crystal & case & theory & remark & infrared band strength per cell for out-of-plane polarisation [km/mol] \\
\hline
α-cristobalite SiO$_{2}$(101) surface with 4.9 single silanol groups per nm² & band of the Si-O stretch of OH bonded to Si (mixed with the motion of the slab's own bonds; bend of CH bonded to two C and Ir; one mode per cell) at the reacting site after the step O-H* + Ir(MeCp)(chd) → O-Ir(chd)* + MeCpH (chd = 1,3-cyclohexadiene), 1.6 nm² cell & DFT-PBEsol & not checked against measurements; the product may have lower forms & 12 \\